Si (Fd-3m), ordered alloy with N on 1 of 16 Si sites, neutral Si15N cell of symmetry R3m, in tension along [111], other stresses relaxed / r²SCAN (remark: run without spin, though a magnetic state lies lower at the highest stress; the cell distorts with no load, and only one orientation of that was followed) / shortest Si-Si distance (among the unstrained crystal's neighbours, at the highest stress): 2.26 Å / longest Si-Si distance (among the unstrained crystal's neighbours, at the highest stress): 2.78 Å / shortest Si-N distance (among the unstrained crystal's neighbours, at the highest stress): 1.85 Å / longest Si-N distance (among the unstrained crystal's neighbours, at the highest stress): 1.85 Å